First-principles data

Q: What does r2SCAN-D4//ωB97X-D3(BJ) give for the gas-phase silylation YCp3 + SiH4 → Y(SiH3)Cp2 + CpH (remark: not checked against measurements)?
A: The reaction enthalpy at 298 K is 166.7 kJ/mol.

Task: estimate the ωB97M-V//ωB97X-D3(BJ) result for the gas-phase protolysis WHCl4 + H2 → WH2Cl3 + HCl (remark: this method missed its lab check on transition metals' reaction enthalpies; a structure keeps a stray imaginary mode; strong spin-orbit coupling is left out).
Answer: reaction enthalpy at 298 K 59.1 kJ/mol, Gibbs energy of reaction at 100 °C and 1 bar 45.2 kJ/mol, Gibbs energy of reaction at 200 °C and 1 bar 41.7 kJ/mol, Gibbs energy of reaction at 300 °C and 1 bar 38.5 kJ/mol and Gibbs energy of reaction at 400 °C and 1 bar 35.3 kJ/mol

Q: What does PW6B95-D3(BJ)//ωB97X-D3(BJ) give for the reaction VCl4(g) + SiH2Cl2(g) → V(SiHCl2)Cl3(g) + HCl(g) (remark: not checked against measurements)?
A: The reaction enthalpy at 298 K is 100.5 kJ/mol.

Q: What does r2SCAN-D4//ωB97X-D3(BJ) (ωB97X-V for some structures) give for the gas-phase protolysis Ru(Me-amd)2(CO)2 + HN(CH3)2 → Ru(N(CH3)2)(Me-amd)(CO)2 + HMe-amd (HMe-amd: N,N'-dimethylacetamidine, Me-amd: N,N'-dimethylacetamidinate) (remark: the same calculation in ωB97M-V missed its lab check on transition metals' reaction enthalpies)?
A: The reaction enthalpy at 298 K is 95.4 kJ/mol.

Task: estimate the ωB97M-V//ωB97X-D3(BJ) result for the gas-phase silylation Mo((CH3)3CN)2Cl2 + SiH4 → Mo((CH3)3CN)2(SiH3)Cl + HCl (remark: not checked against measurements).
Answer: reaction enthalpy at 298 K 91.1 kJ/mol, Gibbs energy of reaction at 100 °C and 1 bar 87.7 kJ/mol, Gibbs energy of reaction at 200 °C and 1 bar 86.7 kJ/mol, Gibbs energy of reaction at 300 °C and 1 bar 85.6 kJ/mol and Gibbs energy of reaction at 400 °C and 1 bar 84.3 kJ/mol

Task: estimate the PW6B95-D3(BJ)//ωB97X-D3(BJ) result for gas-phase ligand exchange between SnCl2 and SiH2Cl2 to form SnHCl and SiHCl3 (remark: not checked against measurements).
Answer: reaction enthalpy at 298 K 58.8 kJ/mol

Q: What does r2SCAN-D4//ωB97X-D3(BJ) give for the vapor-phase conversion of MoCl4 into MoH(SH)Cl4 via H2S oxidative addition (remark: the same calculation in ωB97M-V missed its lab check on transition metals' reaction enthalpies; a species has a lower, rearranged form; the bond is only partly broken in the product)?
A: The reaction enthalpy at 298 K is 78.3 kJ/mol.

Q: What does PBE0-D3(BJ)//ωB97X-D3(BJ) give for the gas-phase reaction WH2Cl3 + H2 → WH3Cl2 + HCl (remark: the same calculation in ωB97M-V missed its lab check on transition metals' reaction enthalpies; a structure keeps a stray imaginary mode; strong spin-orbit coupling is left out)?
A: The reaction enthalpy at 298 K is 94.0 kJ/mol.

Q: What does r2SCAN-D4//ωB97X-D3(BJ) give for the gas-phase protolysis Ti(N(CH3)2)3Cp + HI → Ti(N(CH3)2)2CpI + HN(CH3)2 (remark: the same calculation in ωB97M-V missed its lab check on transition metals' reaction enthalpies)?
A: The reaction enthalpy at 298 K is -99.9 kJ/mol.

Q: What does PBE0-D3(BJ)//ωB97X-D3(BJ) give for the gas-phase ligand exchange Ir(EtCp)(CO)2 + Al(CH3)3 → Ir(CH3)(CO)2 + Al(EtCp)(CH3)2 (remark: not checked against measurements)?
A: The reaction enthalpy at 298 K is 165.1 kJ/mol.

Q: What does r2SCAN-D4//ωB97X-D3(BJ) give for gas-phase ligand exchange between WO(CH3)F3 and Al(CH3)3 to form WO(CH3)2F2 and Al(CH3)2F (remark: not checked against measurements)?
A: The reaction enthalpy at 298 K is -49.0 kJ/mol.

Task: estimate the PW6B95-D3(BJ)//ωB97X-D3(BJ) result for the gas-phase reaction WF6 + CH3SH → W(CH3S)F5 + HF (remark: the same calculation in ωB97M-V missed its lab check on transition metals' reaction enthalpies).
Answer: reaction enthalpy at 298 K 56.1 kJ/mol

Q: What does r2SCAN-D4//ωB97X-D3(BJ) give for gas-phase ligand exchange between InCl3 and BBr3 to form InBrCl2 and BBr2Cl (remark: not checked against measurements)?
A: The reaction enthalpy at 298 K is -30.0 kJ/mol.

Q: What does PW6B95-D3(BJ)//ωB97X-D3(BJ) give for gas-phase ligand exchange between Co(CH2CHCH2)(CO)3 and SiH(CH3)3 to form CoH(CO)3 and Si(CH2CHCH2)(CH3)3 (remark: not checked against measurements)?
A: The reaction enthalpy at 298 K is 57.1 kJ/mol.

Task: estimate the PW6B95-D3(BJ)//ωB97X-D3(BJ) result for the gas-phase ligand exchange Sc(N(CH3)2)3 + AlCl3 → Sc(N(CH3)2)2Cl + Al(N(CH3)2)Cl2 (remark: not checked against measurements).
Answer: reaction enthalpy at 298 K -78.7 kJ/mol

Q: What does PBE0-D3(BJ)//ωB97X-D3(BJ) give for the gas-phase ligand swap Sc(N(CH3)2)3 + SiH2Cl2 → Sc(N(CH3)2)2Cl + SiH2ClN(CH3)2 (remark: not checked against measurements)?
A: The reaction enthalpy at 298 K is -107.4 kJ/mol.

Task: estimate the CCSD(T)//ωB97X-D3(BJ) result for the protolysis reaction In(CH3)3(g) + (CH3)3CNH2(g) → In((CH3)3CNH)(CH3)2(g) + CH4(g).
Answer: reaction enthalpy at 298 K -54.6 kJ/mol

Q: What does r2SCAN-D4//ωB97X-D3(BJ) give for the vapor-phase conversion of Nb(CH3O)5 and CH3 into Nb(CH3O)4(HCHO) and CH4 by an abstraction mechanism (remark: the same calculation in ωB97M-V missed its lab check on transition metals' reaction enthalpies)?
A: The reaction enthalpy at 298 K is -56.3 kJ/mol.

Q: What does r2SCAN-D4//ωB97X-D3(BJ) give for the gas-phase abstraction Ru(acac)3 + H → Ru(CH3C(O)CHC(CH2)O)(acac)2 + H2 (acac: acetylacetonate) (remark: the same calculation in ωB97M-V missed its lab check on transition metals' reaction enthalpies)?
A: The reaction enthalpy at 298 K is -71.7 kJ/mol.

Task: estimate the PBE0-D3(BJ)//ωB97X-D3(BJ) result for the reaction GeH4(g) + Si2Cl6(g) → GeH3SiCl3(g) + SiHCl3(g) (remark: not checked against measurements).
Answer: reaction enthalpy at 298 K -13.9 kJ/mol

Q: What does PW6B95-D3(BJ)//ωB97X-D3(BJ) give for the vapor-phase conversion of Ru(CH2CHCH2)2 into Ru(CH2CHCH2)2(SiH3)2 via Si2H6 oxidative addition (remark: the same calculation in ωB97M-V missed its lab check on transition metals' reaction enthalpies)?
A: The reaction enthalpy at 298 K is -200.0 kJ/mol.

Q: What does ωB97M-V//ωB97X-D3(BJ) give for the gas-phase reaction AlH(CH3)F + HF → AlHF2 + CH4?
A: The reaction enthalpy at 298 K is -181.2 kJ/mol, the Gibbs energy of reaction at 100 °C and 1 bar is -175.5 kJ/mol, the Gibbs energy of reaction at 200 °C and 1 bar is -173.9 kJ/mol, the Gibbs energy of reaction at 300 °C and 1 bar is -172.1 kJ/mol and the Gibbs energy of reaction at 400 °C and 1 bar is -170.2 kJ/mol.

Q: What does ωB97M-V//ωB97X-D3(BJ) give for the gas-phase reaction SiBr2I2 + HI → SiBrI3 + HBr?
A: The reaction enthalpy at 298 K is 11.4 kJ/mol, the Gibbs energy of reaction at 100 °C and 1 bar is 13.3 kJ/mol, the Gibbs energy of reaction at 200 °C and 1 bar is 14.1 kJ/mol, the Gibbs energy of reaction at 300 °C and 1 bar is 14.8 kJ/mol and the Gibbs energy of reaction at 400 °C and 1 bar is 15.6 kJ/mol.

Q: What does PBE0-D3(BJ)//ωB97X-D3(BJ) give for the gas-phase ligand exchange Pt(CH3)2(CO)2 + AlH3 → PtH(CH3)(CO)2 + AlH2(CH3) (remark: not checked against measurements)?
A: The reaction enthalpy at 298 K is -46.7 kJ/mol.